First-principles data

Formula & Symmetry & Case & Functional & Volume [Å³/atom] \\
\hline
Ga7N3As3Sb & Imm2, no. 44 & +2% uniaxial strain along [100] & DFT (r2SCAN) & 18.0 \\